Compound & Space group & System & Method & Remark & Substitution energy [eV] \\
\hline
Zr₄O & Pm3̄m, cubic & C(O), on 1 of 7 sublattice sites & r²SCAN & - & 3.99 \\
AlPO₄ & Cmcm, orthorhombic & As(P), on 1 of 8 sublattice sites & LDA & doubtful: it includes the strain energy of another functional's geometry & 4.30 \\
Ti₄Si₂CN & P3̄m1, trigonal & Ga(Si), on 1 of 8 sublattice sites & GGA-PBEsol & - & 0.13 \\
β1-Cu3Al & Fm-3m & Co substituting for Al, 1 in 8 & MACE-MPA-0 (machine-learned potential) & - & 1.71 \\
AuAl & Cmcm, orthorhombic & Ga(Al), on 1 of 12 sublattice sites & PET-OMAD-S (machine-learned potential) & - & 0.45 \\
KTlI₂ & R3̄m, rhombohedral & Pb(Tl), on 1 of 7 sublattice sites & GGA-PBEsol & - & 1.66 \\
Ru6NiAl7 & R-3 & Ge substituting for Al (next to 1 Ni and 7 Ru), 1 in 14 & r2SCAN+SOC & doubtful: it includes the strain energy of another functional's geometry & 0.58 \\
Sr2SnO4 & Cmce & Ag substituting for Sr, 1 in 8 & r²SCAN & - & 7.03 \\
MgAgZn & P6̄m2, hexagonal & Li(Zn), on 1 of 12 sublattice sites & GGA-PBEsol & - & -0.12 \\
CsK₂Sb & Fm3̄m, cubic & Se(Sb), on 1 of 8 sublattice sites & GGA-PBEsol & doubtful & -0.48 \\
ordered Mg₀.₃₇₅Cd₀.₃₇₅Zn₀.₂₅S & P4̄, tetragonal & Ag(Mg) (site 1 of 2), on 1 of 6 sublattice sites & vdW-DF2 & - & 3.91 \\
Mo₄GaGeC₂ & P6̄m2, hexagonal & Zn(Ge), on 1 of 4 sublattice sites & r²SCAN & - & 0.00 \\
Ga6As5Sb & Pm & In substituting for Ga (site 2 of 6), 1 in 24 & r2SCAN+D3(BJ)-ATM & - & 0.23 \\
CaCu₂O₃ & Pmmn, orthorhombic & Ag(Cu), on 1 of 16 sublattice sites & HSE & doubtful: the cells may differ in a second way, such as a distortion that only some of them made, so their differences needn't come from the stated change & 0.07 \\
Ca2MgCu4Si3 & P-4m2 & Bi substituting for Si (4-fold site), 1 in 12 & GGA-PBEsol & - & 0.22 \\
G-phase MnAl₁₂ & - & Cd(Al), on 1 of 24 sublattice sites & LDA & doubtful: it includes the strain energy of another functional's geometry & 0.66 \\